DFT results

crystal, space group, case, theory, remark, result
Ca1 Co2 Si1 Sn1, I4mm, -, r2SCAN, -, ρ_calc 5.908 g/cm³; mean nearest-neighbour distance 2.456 Å; lattice parameter a 3.994 Å; c 10.74 Å; mean distance between the tin site and the 4 closest atoms 2.494 Å
Mg1 Ru2 Ti1, P4/mmm, -, PET-OMat-S (machine-learned potential), -, E_f -0.3 eV atom⁻¹
HgCu2Bi, Pmmn, -, WC, -, volume 19 A^3/atom
Ag1 Ca1 Sn3, I4mm, on the lattice of BaAgSn3, PBEsol, -, electronic density of states near the Fermi level (within about 0.2 eV) 0.366 states/eV per atom
Ba1 La1, P-6m2, -, LDA, without LO-TO splitting, highest-frequency Γ mode without LO–TO splitting 80 cm⁻¹
BeTe, Cmc21, -, PET-OMAD-S (machine-learned potential), -, polycrystalline shear modulus in the Voigt-Reuss-Hill approximation 40.42 GPa; polycrystalline Young's modulus (Hill) 98.76 GPa; maximum zone-centre phonon frequency ω_max of the modelled cell 525.7 cm⁻¹; Poisson's ratio (Hill) 0.222; polycrystalline longitudinal elastic wave velocity vl 4.696 km/s; polycrystalline shear wave velocity 2.808 km/s
In2 S1 Se2, Cc, -, PET-OMAD-S (machine-learned potential), -, volume 28 A^3/atom
H6 Na3 V1, R-3, on the lattice of Na3CrH6, PBEsol+SOC, -, calculated band gap 0.0 eV
F6 Ga2 Mo1 Na1, Fm-3m, -, HSE06, without LO-TO splitting, highest-frequency Γ mode without LO–TO splitting 550 cm⁻¹
NaLa2TaO6, P21/c, -, LDA, doubtful: it includes the strain energy of another functional's geometry, E_f -3.4 eV atom⁻¹
ordered Sr0.5Ca0.5Al2O4, F-43m, -, r2SCAN, -, electron effective mass 0.37 m_0
As2 Ba1 Ge1 O8, C2/m, -1% biaxial strain in the (001) plane, PET-MAD-S 1.6 (machine-learned potential), -, volume 14 A^3/atom